Calculated properties

* a Si dangling bond (backed by two Si and one O) near the interface of Al2O3 on Si(001), 0.6 Å into the Si from interface 2, the lower (001) face of Si against Al2O3, total charge 0, reaction: Si• + NH3 → Si-NH2 + H: r2SCAN + transition-state theory with a kT/h prefactor (remark: one path at one site in one model; the bonds that change differ from those named; the released atom ends up bonded, not free; not checked against measurements) log10 of the reverse-reaction rate per second with zero-point vibrational energy correction, 125 °C 0.8, log10 of the reverse-reaction rate per second with zero-point vibrational energy correction, 400 °C 6.0
* O_3≡Si• defect near the SiO₂/Si(001) interface (model 3), 3.6 Å into the amorphous SiO2 from interface 2, total charge 0, reaction: Si-H + NH3 → Si-NH2 + H2: HISS + transition-state theory with a kT/h prefactor (remark: one path at one site in one model; an end point may not be fully relaxed; the products have a lower arrangement; not checked against measurements) log10 of the reverse-reaction rate per second with zero-point vibrational energy correction, 125 °C -10.2, log10 of the reverse-reaction rate per second with zero-point vibrational energy correction, 400 °C -0.5
* unsaturated bond on a C atom bonded to three Si atoms, close to the interface of SiO₂ on the polar faces of 4H-SiC, model 2, 0.8 Å into the 4H-SiC from interface 2, the C face, (000-1), of 4H-SiC against SiO2, total charge 0, reaction: C• + H2 → C-H + H: HISS + transition-state theory with a kT/h prefactor (remark: one path at one site in one model; the same calculation in HSE06 missed its lab check) log10 of the reverse-reaction rate per second with zero-point vibrational energy correction, 125 °C 10.7, log10 of the reverse-reaction rate per second with zero-point vibrational energy correction, 400 °C 11.8
* O vacancy near the interface of SiO₂ on Si₀.₇₅Ge₀.₂₅(001) strained to Si, 5.7 Å into the amorphous SiO2 from interface 1, total charge 0, reaction: Si-Si + NH3 → Si-NH2 + H-Si: HSE06 + transition-state theory with a kT/h prefactor (remark: one path at one site in one model; an end point may not be fully relaxed; may include a change elsewhere in the stack; not checked against measurements) log10 of the reverse-reaction rate per second with zero-point vibrational energy correction, 125 °C -16.0, log10 of the reverse-reaction rate per second with zero-point vibrational energy correction, 400 °C -3.9
* SiO2 on Si0.5Ge0.5(001) strained to Si, Si dangling bond (backed by two Si and one Ge, a centre of the Pb family) near the interface, 0.9 Å into the Si0.5Ge0.5 from interface 1, total charge 0, reaction: Si• + H2O → Si-OH + H: r2SCAN+rVV10 + transition-state theory with a kT/h prefactor (remark: one path at one site in one model; the bonds that change differ from those named; the released atom ends up bonded, not free; may include a change elsewhere in the stack; not checked against measurements) log10 of the reverse-reaction rate per second with zero-point vibrational energy correction, 125 °C -0.1, log10 of the reverse-reaction rate per second with zero-point vibrational energy correction, 400 °C 5.4
* near-interface trivalent silicon (two Si back bonds, one O back bond), HfSiO₄ on Si(001), 0.7 Å into the Si from interface 1, the upper (001) face of Si against HfSiO4, total charge -1, reaction: Si-H + H in a bond of the channel → bare Si + H2: HISS + transition-state theory with a kT/h prefactor (remark: one path at one site in one model; the bonds that change differ from those named; the same calculation in HSE06 missed its lab check) log10 of the reverse-reaction rate per second with zero-point vibrational energy correction, 125 °C 9.5, log10 of the reverse-reaction rate per second with zero-point vibrational energy correction, 400 °C 11.1